When monoclinic Na2N2C2SO (Pm, #6) is calculated with r2SCAN+D3(BJ), the lowest optical phonon at the zone centre (negative if imaginary) is 51.98 cm⁻¹, the mean electronic relative permittivity is 2.476 and the long-wavelength refractive index (mean over directions) is 1.573.